First-principles data

Compound; Symmetry; System; Method; Remark; Result
lithium metathioborate (LiBS₂); #122; -; DFT (r2SCAN); -; "hole effective mass (harmonic mean over directions) 0.495 mₑ; median optical excitation energy 7.288 eV"
Ba₂Mg₂BiSbH₂; #11; superlattice period 2 + 2; DFT (r2SCAN); -; hole effective mass (harmonic mean over directions) 0.367 mₑ
Cs₆TeSe₅; #157; -; WC; -; hole effective mass (harmonic mean over directions) 1.735 mₑ
SrMg₂AsP; #67; superlattice period 2 + 2; DFT (r2SCAN); doubtful; hole effective mass (harmonic mean over directions) 0.495 mₑ